DFT results

r2SCAN+U run on Ni2Ga2O5 in P21/m finished: energy of formation = -1.8 eV per atom
r2SCAN+rVV10 run on antimony trisulfide in R-3m finished: energy of formation = -0.2 eV per atom [experimental value: Sb2S3 (amorphous, orange): formation enthalpy = -147.3 kJ/mol (298 K)]
DFT (r2SCAN) run on Ag2Zn2SiO5 in P-1 finished: energy of formation = -1.6 eV per atom
r2SCAN+rVV10 run on In2WN2 in Pmm2 finished: energy of formation = -0.3 eV per atom
DFT (r2SCAN) run on NiPd13Cu18 in Fm-3m finished: energy of formation = -0.1 eV per atom
r2SCAN+rVV10 run on Sc3Se4 in C2/m finished: energy of formation = -2.0 eV per atom
DFT (r2SCAN) run on Y3FeNi in C2/m finished: energy of formation = -0.1 eV per atom
DFT (r2SCAN) run on Ba4CoS5 in P4/nmm finished: energy of formation = -2.0 eV per atom
r2SCAN+U run on iron(II,III) oxide in C2/m finished: energy of formation = -1.6 eV per atom [experimental value: Fe3O4 (magnetite, Fd-3m): formation enthalpy = -1118 kJ/mol (298 K)]
DFT (r2SCAN) run on Gd4O5 in Pbca finished: energy of formation = -3.4 eV per atom
DFT (r2SCAN) run on NiFe5B16N16S6 in C2 finished: energy of formation = -1.1 eV per atom
rev-vdW-DF2 run on Na2Sn2Se3 in C2/c finished: energy of formation = -0.7 eV per atom
DFT (r2SCAN) run on NiPd2 in I4/mmm finished: energy of formation = 0.0 eV per atom
DFT (r2SCAN) run on NdRu2O5 in Pnma finished: energy of formation = -1.9 eV per atom
DFT (r2SCAN) run on Nb2MnAl5 in P4/nmm, treated as non-magnetic finished: energy of formation = -0.2 eV per atom
r2SCAN+rVV10 run on WAl2As4 in Pmn21 finished: energy of formation = -0.3 eV per atom
DFT (r2SCAN) run on Mn3Fe in P4/mmm finished: energy of formation = 0.0 eV per atom
r2SCAN+rVV10 run on Y2Te2S in C2/c finished: energy of formation = -1.9 eV per atom
DFT (r2SCAN) run on Mn2Ga3 in P4/m finished: energy of formation = -0.2 eV per atom
DFT (r2SCAN) run on nickel digermanide in Cmce, treated as non-magnetic finished: energy of formation = -0.1 eV per atom
DFT (r2SCAN) run on La2Fe3Sn5 in P-1 finished: energy of formation = -0.4 eV per atom
DFT (r2SCAN) run on SrTi2H6 in P21/c finished: energy of formation = -0.5 eV per atom
r2SCAN+rVV10 run on In4As2Se3 in P-6m2 finished: energy of formation = -0.5 eV per atom
DFT (r2SCAN) run on SrLa2NiTe5 in Cm finished: energy of formation = -1.4 eV per atom